DFT results

Crystal  Space group  System  Functional  Remark  Electron affinity [eV]  expt.
β-GaSe  -  2D sheet, N = 2 layers  PBE+D3(BJ)  -  3.95  GaSe (phase not stated): electron affinity 3.35 eV
CaMg₂Cl₆  -  2D sheet  DFT-HSE06  -  2.09  -
Cd2SeTe  P3m1  (11-20) surface, 4.4 Å film  DFT-PBEsol  -  3.50  -
ScGaN2  P3m1  (11-20) surface, 10.2 Å film  SCAN  -  2.37  -
ZnHgTe₂  No. 156  (112̄0) face, d_slab = 8.9 Å  DFT-HSE06  -  3.62  -
PbO  -  neutral O vacancy in a sheet, 36-atom cell  DFT (LDA)  -  2.47  -
CdTeMoO₆  No. 113  2D sheet, 1 monolayer  DFT-PBEsol  -  4.84  -
rhombohedral SbI3  R-3  sheet, 2 layers  DFT (LDA)  -  3.99  -
AgScS₂  No. 160  (112̄0) face, d_slab = 7.4 Å  DFT-PBE  -  3.99  -
α-Al₂O₃  -  (0001) face, d_slab = 6.6 Å  HSE06@PBE  -  1.59  Al2O3 (amorphous): electron affinity 3 eV
SnSi₂Ge₃  No. 119  (100) face, H-terminated 8.2 Å slab  HSE06@PBE  -  3.24  -
SnHgCO  No. 160  (112̄0) face, d_slab = 10.9 Å  DFT-PBE  -  4.92  -
SnGeSe₂  No. 26  2D sheet, N = 2 layers  rVV10  doubtful  4.16  -
rucklidgeite (PbBi2Te4)  R-3m  sheet, 1 layer  r2SCAN+rVV10  -  4.30  -
rutile SnO2  P42/mnm  (001) surface, 8.0 Å film  revTPSS  -  5.70  SnO2 (P42/mnm): electron affinity 4.8 eV
Al₂SeS  No. 160  2D sheet, 1 monolayer  PBE+D3(BJ)  -  4.00  -
CuAgS  No. 62  (010) face, d_slab = 7.9 Å  DFT-PBEsol  -  4.14  -
Ga₂GeSiO₇  No. 8  (010) face, d_slab = 4.1 Å  DFT-PBE  -  4.39  -
NbLiO₃  -  (101̄1)-oriented film, roughly 9 angstroms thick  DFT-r2SCAN  -  3.46  -
Ga₂In₃P₃As₂  No. 160  (112̄0) face, d_slab = 4.1 Å  PBE+D3  -  3.70  -
cubic BAs  F-43m  (110) surface, 15.2 Å film  r2SCAN+D3(BJ)  -  4.75  -
MoZrLi₂O₆  No. 148  (112̄0) face, d_slab = 5.1 Å  vdW-DF2  -  3.74  -
SnSiGe₂  No. 160  (112̄0) face, H-terminated 4.2 Å slab  DFT-PBE  -  3.22  -
Ga₃In₂As₅  No. 8  (010) face, d_slab = 8.2 Å  DFT-PBEsol  -  3.98  -
ZrO₂  No. 29  (100) face, d_slab = 5.3 Å  PBE0@PBE  doubtful: a label or description may not fit the structure that was computed  2.52  ZrO2 (phase not stated): electron affinity 2.4 eV
zinc blende SiGe  -  (110) face, H-terminated 11.9 Å slab  WC  -  3.55  -
MgZrN2  R-3m  (11-20) surface, 6.4 Å film  rVV10  -  2.66  -
wurtzite AlN  -  (101̄0) face, d_slab = 10.8 Å  r2SCAN+D3(BJ)  -  2.64  AlN (wurtzite, P63mc): electron affinity 1.9 eV (298 K)
wurtzite MgTe  -  (101̄0) face, d_slab = 8.0 Å  HSE06@PBE  -  3.09  -
GeSi₂N₄  No. 11  (010) face, d_slab = 7.5 Å  DFT (LDA)  -  5.21  -
InSbSe₃  No. 160  2D sheet, 1 monolayer  vdW-DF-cx  doubtful  4.68  -
SnMg₂SiN₄  No. 82  (100) face, d_slab = 4.7 Å  PBE+D3  -  3.65  -